First-principles data

LAK with a full core hole on r²SCAN geometries run on a-InGaZnO₄ model prepared by cooling at 3 K/ps, O atom (neighbours Ga at 1.79 Å (which has 3 O), In at 2.14 Å (5 O), In at 2.25 Å (6 O); 1.99 Å from the defect) at an O vacancy (charge +2; the missing O was bonded to 1 In and 2 Ga; nearest metals Ga at 2.2 Å, In at 2.5 Å, Ga at 2.7 Å, Ga at 3.2 Å and In at 3.7 Å) (remark: such values missed their lab check; a learned potential made the glass; includes a lasting rearrangement of the glass) finished: O K-edge XAS onset shift vs. the same atom in the defect-free structure = -0.21 eV, O K-edge NEXAFS centroid shift referenced to the same atom without the defect = -0.56 eV